According to PBE0-D3(BJ)//ωB97X-D3(BJ), the homogeneous gas-phase protolytic reaction between BBr3 and HI producing BBr2I and HBr (remark: the same calculation in ωB97M-V missed its lab check on activation energies) has a ΔH‡(298 K) relative to separated reactants on the singlet surface of 69.3 kJ/mol.
At the r2SCAN with semicore states level, a Zn atom (bonded to 4 O at 1.88 to 2.11 Å) in amorphous phase of In-Ga-Zn-O with 3:1:1 cation stoichiometry (pristine structure from quench run 2) (remark: such values missed their lab check; a learned potential made the glass) shows a ⁶⁷Zn quadrupole coupling constant (C_Q) of 25.6 MHz.
According to DD-PBE0 on HSE06 geometries, Co on Hf's site in monoclinic HfO2 in P21/c (charge +2, spin 3/2, about C1 symmetry, nucleus: Hf with 7 O at 2.02 to 2.30 Å, 3.85 Å from the atom with the most spin) (remark: hardly checked against measurements for such a metal; a lower, rearranged state exists; the ground state is unsure; the isotropic part lacks core polarization) has an A_iso(¹⁷⁷Hf) of -8.90 MHz and a ¹⁷⁷Hf anisotropic hyperfine parameter b (A∥ = a + 2b) of -0.34 MHz.
At the HSE06 (relaxed in HSE06) level, oxygen vacancy in amorphous In–Ga–O (In:Ga = 2:1) (180-atom cell, configuration 4, Fermi energy at the conduction band edge, ½O2 reference) (remark: a learned potential made the glass; not checked against measurements) shows an E_form,min + E_mig (long-range), charge +2 of 3.07 eV.
At the HISS level, hydrogen interstitial defect in amorphous In-Ga-Zn oxide of metal composition In:Ga:Zn = 2:1:1 (sample mean, E_F at the conduction-band edge, referenced to ½H2) (remark: a learned potential made the glass; not checked against measurements) shows a minimum formation energy among the sites for charge +1 of -0.95 eV and a ΔE_f(q = -1) at the lowest-energy site, with q = -1 limited to the hydride of 0.39 eV.
According to PBE0-D3(BJ) on r2SCAN+rVV10 geometries, the reaction Ti-O + H2O → Ti-OH + H-O of one molecule with one Ti-O bond in non-crystalline SrTiO3 (one scissile bond (1.8 Å, chosen for a low TS), attacked Ti center bound to 5 O, leaving-group O to 1 Ti and 3 Sr at 94°, 105° and 156° to the scissile bond) (remark: the same calculation in r2SCAN+rVV10 missed its lab check on reaction energies; a learned potential made the glass; other bonds change too; the search is unsure in glasses with a metal; the molecule splits at another bond first; the attacked bond doesn't fully break) has a net reaction energy E_rxn (reference: molecule in vacuum and empty glass matrix, negative values favorable) of -0.90 eV.
According to HSE06, polar orthorhombic (Pca21) ZrO2 with Cd on 9.38% of the cation sites and compensating vacancies on 4.69% of the O sites (stress-free, one quasi-random Zr29Cd3O61 cell) (remark: not checked against measurements; the polar phase is strongly distorted) has an a-axis lattice parameter of 5.245 Å, a unit-cell edge b of 5.082 Å and a cell length c of 5.136 Å.
At the a collision-limit estimate on CCSD(T)//PBE0-D3(BJ) level, the gas-phase reaction TaCl4(OSiH3) → TaCl4 + OSiH3 (remark: not checked against measurements) shows a log10 of the upper limit to the high-pressure-limit rate constant (s⁻¹) at 200 °C of -32.0, a log10 of the upper limit to the high-pressure-limit rate constant (s⁻¹) at 300 °C of -23.1 and a log10 of the upper limit to the high-pressure-limit rate constant (s⁻¹) at 400 °C of -16.9.